| crystal | space group | system | theory | result |
|---|---|---|---|---|
| (1 0 1) marcasite LiO2 surface | Pnnm | - | DFT (r2SCAN) | surface formation energy 0.26 J/m2 |
| SbScTe3 | R3m | temperature: 300 | Boltzmann equation in r²SCAN+rVV10 | BTE-calculated mean phonon thermal conductivity κph at room temperature using the r²SCAN functional 2.79 W/(m·K); minimum over directions of the lattice thermal conductivity (LTC) at room temperature using r²SCAN with a dispersion correction 1.21 W/(m·K); lattice thermal conductivity anisotropy ratio κ_max/κ_min at room temperature (BTE, r2SCAN) 2.97; mean fractional phonon linewidth ⟨Γ/ω⟩ at room temperature from vdW-corrected r²SCAN 1.7 %; proportion of κL due to wave-like phonon tunnelling at room temperature (Boltzmann equation, r2SCAN) 2.09 % |